Within r2SCAN, CaPtIn2 (Cmcm) is found to have a density of 8.52 g/cm³, an energy above competing phases of -52 meV/atom, a cohesive energy of 3.96 eV/atom and a states at Fermi level of 0.40 per eV per atom.
Ti5Si4 (Pnma) was studied in r2SCAN, where its density equals 4.30 g/cm³, its energy above competing phases equals -17 meV/atom, its cohesive energy equals 5.49 eV/atom and its states at Fermi level equals 0.52 per eV per atom. Experimentally, Ti5Si4 (tetragonal, P41212) has a density of 4.25 g/cm³.
Within PBEsol, AuGa (Pnma) is found to have a density of 12.74 g/cm³, an energy above competing phases of -31 meV/atom and a states at Fermi level of 0.25 per eV per atom.
ZnInAsSe (P-4m2) was studied in r²SCAN+rVV10, where its density equals 5.45 g/cm³, its energy above competing phases equals 84 meV/atom and its cohesive energy equals 3.03 eV/atom.